BiGa2Sb (#122)
functional: r2SCAN+rVV10, with independent particles
Im(ñ) of the film at 193 nm: 2.22
film RI at 193 nm: 0.79

As2NbTa (#44)
functional: r2SCAN, with independent particles
Im(ñ) of the film at 193 nm: 2.67
film RI at 193 nm: 2.27
thickness for OD 3 at 193 nm: 39 nm

Ge4I4O3Rb8S13Sb4 (#1)
functional: r2SCAN+rVV10 with the gap of HSE06, with independent particles
Im(ñ) of the film at 193 nm: 1.18
film RI at 193 nm: 2.24

BFeW (#62)
functional: r2SCAN, with independent particles
Im(ñ) of the film at 193 nm: 2.37
film RI at 193 nm: 2.02
thickness for OD 3 at 193 nm: 44 nm

As5Ta4W (#80)
functional: r2SCAN, with independent particles
Im(ñ) of the film at 193 nm: 2.75
film RI at 193 nm: 2.51
thickness for OD 3 at 193 nm: 37 nm

B6ScW2 (#166)
functional: r2SCAN, with independent particles
Im(ñ) of the film at 193 nm: 1.81
film RI at 193 nm: 2.26
thickness for OD 3 at 193 nm: 58 nm

MnB (I41/amd)
functional: r2SCAN, with independent particles
Im(ñ) of the film at 193 nm: 1.88
film RI at 193 nm: 1.89
thickness for OD 3 at 193 nm: 57 nm

BNi3 (#62)
functional: r2SCAN, with independent particles
Im(ñ) of the film at 193 nm: 1.91
film RI at 193 nm: 1.69

AgNbO3 (#161)
functional: r2SCAN with the gap of HSE06, with independent particles
Im(ñ) of the film at 193 nm: 1.14
film RI at 193 nm: 2.36

H5HoNiSr (#11)
functional: r2SCAN with the gap of HSE06, with independent particles
Im(ñ) of the film at 193 nm: 1.23
film RI at 193 nm: 2.21

MgN2SrZn (#143)
functional: r2SCAN with the gap of HSE06, with independent particles
Im(ñ) of the film at 193 nm: 1.19
film RI at 193 nm: 2.19

Al3B8Mg (#191)
functional: r2SCAN, with independent particles
Im(ñ) of the film at 193 nm: 2.43
film RI at 193 nm: 2.67
thickness for OD 3 at 193 nm: 42 nm

Cu5SnY12 (#71)
functional: r2SCAN, with independent particles
Im(ñ) of the film at 193 nm: 1.50
film RI at 193 nm: 1.09
thickness for OD 3 at 193 nm: 75 nm

O7Pd2Y2 (#227)
functional: r2SCAN with the gap of HSE06, with independent particles
Im(ñ) of the film at 193 nm: 1.56
film RI at 193 nm: 1.30

CoMn5N4 (P4/mmm)
functional: r2SCAN, with independent particles
Im(ñ) of the film at 193 nm: 1.61
film RI at 193 nm: 1.62

DyHf4Hg5 (#65)
functional: r2SCAN, with independent particles
Im(ñ) of the film at 193 nm: 1.81
film RI at 193 nm: 1.27
thickness for OD 3 at 193 nm: 61 nm